Computed values

RuRhCo6 (space group Pmm2) was studied in r2SCAN, where its magnetization M equals 1.43 μB per atom.

Within PBEsol, Fe2CoNi (space group I4/mmm) is found to have a magnetization M of 1.81 μB per atom.